Calculations on MgZn4O5 [C2/m] with rigid-ion Morse (force field) yield a bulk modulus B0 of 186 GPa.
With PBE, we obtain for Ru2CoAl3 [Pmmm] a bulk modulus B0 of 194 GPa.
Calculations on 2H-gallium antimonide with PBEsol yield a bulk modulus B0 of 51 GPa. In experiments on GaSb (F-43m), the bulk modulus is 56 GPa (polycrystal, 298 K).
Calculations on InScN2 [R-3m, no. 166] with PBE yield a bulk modulus B0 of 176 GPa.
With SevenNet-l3i5 (machine-learned potential), we obtain for Cr4BiLiO8 [I-4m2, no. 119] (remark: doubtful) a bulk modulus B0 of 129 GPa.
Calculations on strontium plumbate [Pm-3m, no. 221] (lattice fixed to that of SrTiO3) with PBE yield a bulk modulus B0 of 325 GPa.
With PBEsol, we obtain for ZrHfO4 [R-3m] (on the lattice of ZrTiO4) a bulk modulus B0 of 358 GPa.
With SevenNet-0 (machine-learned potential), we obtain for CoPtNi [P3m1, no. 156] (remark: not the ground state) a bulk modulus B0 of 246 GPa.
With EAM (force field), we obtain for TiMoPt4 [F-43m] a bulk modulus B0 of 202 GPa.
With rev-vdW-DF2, we obtain for diamond-cubic germanium [Fd-3m, no. 227] a bulk modulus B0 of 57 GPa. As measured, Ge (Fd-3m) has a bulk modulus of 77.2 GPa (isothermal).
Calculations on titanium orthosilicate [Cmmm, no. 65] with rigid-ion Morse (force field) yield a bulk modulus B0 of 268 GPa.
Calculations on HfSiC2 [P6_3mc, no. 186] with PET-OMAD-S (machine-learned potential) yield a bulk modulus B0 of 165 GPa.
Calculations on In5ScN6 [P31m] (on the lattice of In5AlN6) with r²SCAN yield a bulk modulus B0 of 179 GPa.
With MACE-MPA-0 (machine-learned potential), we obtain for NbHfO4 [R-3m, no. 166] a bulk modulus B0 of 273 GPa.
Calculations on Y3Sc2InN6 [Cm] with PET-OMat-S (machine-learned potential) yield a bulk modulus B0 of 166 GPa.
With PET-OMat-S (machine-learned potential), we obtain for Ba2FeTaO6 [P4/mmm] a bulk modulus B0 of 142 GPa.